- BaPdInSn2, (100) film, about 10 Å thick (on the ordered crystal's own axes), with Cd for the outermost In: HSE12s+SOC (remark: doubtful) DOS near EF (about ±0.2 eV) 0.319 states/eV per atom
- Ta3Al2C in P4132, (001) surface, 3.5 Å film: PBEsol (remark: doubtful) WF 4.05 eV
- Th2Al2C3 in Pnnm, (010) surface, 5.8 Å film: r2SCAN+SOC specific surface energy 1.86 J m-2
- Sc₆Te₃S₂ in C2, no. 5: HSE06 calculated band gap Eg 0.00 eV
- WCrMn4 in F-43m, neutral W-on-Mn antisite, 24-atom cell, from the pure elements: r2SCAN+rVV10 (remark: doubtful: the cells may differ in a second way, such as a distortion that only some of them made, so their differences needn't come from the stated change) defect formation enthalpy ΔHf 0.48 eV
- CsMg4P2As in P4/mmm, Ge substituting for As, 1 in 4: B1WC calculated largest energy gap near the Fermi level 1.263 eV, calculated ε(lowest unoccupied) − ε(highest occupied) 0.000 eV, net magnetic moment of the simulation cell (spin only) 1 μ_B, max. atomic spin moment ms 0.199 μ_B
- Sr₂Pt₃Ga₄Sn in P4̄m2, no. 115, calcium on the strontium site, substitution level 1/8: r2SCAN lattice parameter a 4.345 Å, c 10.89 Å, avg. dopant–NN distance (16 neighbors) 3.378 Å, relative variation of the volume per atom -0.630 %
- Co3Ni2AgAl15 in Cm: PBEsol mean interatomic distance between nickel and its 6 nearest neighbouring atoms 2.518 Å, mean interatomic distance between silver and its 6 nearest neighbouring atoms 2.593 Å
- Sr₂AgPdNi₂Au₆ in C2, no. 5: PBEsol average volume per atom 19.0 Å3/atom
- La2Cu2Ga in P4/mbm, (101) surface, 7.0 Å film: PBEsol specific surface energy 1.10 J m-2
- NbSnS3Se in P3m1: r2SCAN+D3(BJ) lattice parameter a 3.558 Å, c 23.95 Å
- Nb3Cr3C in Fd-3m, Hf substituting for Nb, 1 in 12: v2-sregTM (remark: doubtful: the average over energy may be far from the value at the Fermi level itself, and can even change the other way) DOS near EF (about ±0.4 eV) 0.761 states/eV per atom
- delta′-Ti2N in I41/amd, (101) surface, 11.2 Å film: PBEsol DOS near EF (about ±0.2 eV) 0.785 states/eV per atom
- ordered Hg₀.₄Zn₀.₆S₀.₆Te₀.₄ in Cm, no. 8: PBEsol average volume per atom 24.8 Å3/atom
- Ti₃W₄ in Fmm2, no. 42: r2SCAN lattice parameter a 3.174 Å, length of lattice vector b 4.528 Å, c 31.52 Å, density ρ 12.89 g/cm3, mean nearest-neighbor separation 2.717 Å, shortest interatomic distance d_min 2.704 Å
- NiCd₃(111) surface in Pm3̄m, no. 221, t_film = 4.7 Å: BLYP WF 3.46 eV
- LaPdSn₂(100) surface in Cmcm, no. 63, t_film = 9.0 Å: r2SCAN specific surface energy 0.98 J m-2
- ordered HfSe₁.₂₅Te₀.₇₅ in Pm, no. 6, neutral tellurium self-interstitial, 24-atom simulation cell: HSE06+D3(BJ) calculated largest energy gap near the Fermi level 0.640 eV, calculated ε(lowest unoccupied) − ε(highest occupied) 0.640 eV
- ordered ZnGa₁.₅Al₁.₅ in C2/m, no. 12: r2SCAN DOS near EF (about ±0.4 eV) 0.319 states/eV per atom
- Mg₂PtSn(110) surface in P4/mmm, no. 123, t_film = 8.9 Å: LDA (remark: doubtful) DOS near EF (about ±0.2 eV) 0.411 states/eV per atom
- TiTa2Ru6Al3 in P-3m1, neutral Ru vacancy (next to 4 Al and 4 Ta), 36-atom cell: r2SCAN average outward breathing displacement of the defect's nearest neighbours -0.039 Å, displacement d_max of the most displaced host atom 0.057 Å
- Ta3AlC2 in P63/mmc, Bi substituting for Al, 1 in 8: r2SCAN lattice parameter a 3.100 Å, c 19.27 Å, avg. dopant–NN distance (12 neighbors) 3.011 Å, relative variation of the volume per atom 1.200 %
- Fr₂ScTlBr₆ in Fm3̄m, no. 225, chlorine on the bromine site, substitution level 1/24: PBEsol energy of substitution -0.33 eV
- K₂CdGeSe₄ in I4̄2m, no. 121: PBEsol (remark: without LO-TO splitting) ω_max(Γ) 268 1/cm
- TaWN(112̄0) surface in P3m1, no. 156, t_film = 6.1 Å: TM (remark: doubtful: it includes the strain energy of another functional's geometry) specific surface energy 2.60 J m-2
- KRuPb2O6 in P21/c: r2SCAN (remark: doubtful) heat of formation -1.22 eV per atom
- MnAgZn(110) surface in P4/nmm, no. 129, t_film = 5.9 Å: HSE06 WF 4.46 eV
- Mg₅In₆Ga in Immm, no. 71: PBEsol DOS near EF (about ±0.4 eV) 0.396 states/eV per atom
- Rb₃RhH₆ in Fm3̄m, no. 225, barium on the rubidium site (6-fold site), substitution level 1/12: PBEsol (remark: doubtful) energy of substitution 0.89 eV
- In₄Ga₄Te₇I in Imma, no. 74, far configuration: HSE06 calculated ε(lowest unoccupied) − ε(highest occupied) 0.000 eV
- zincblende BePo, neutral polonium-on-beryllium antisite defect, 32-atom simulation cell: HSE06 calculated largest energy gap near the Fermi level 1.307 eV, calculated ε(lowest unoccupied) − ε(highest occupied) 0.000 eV
- BN in P6̄m2, no. 187, gold on the boron site (site 1 of 2), 5.56% Au doping: vdW-DF2 net magnetic moment of the simulation cell (spin only) 2 μ_B, max. atomic spin moment ms 0.351 μ_B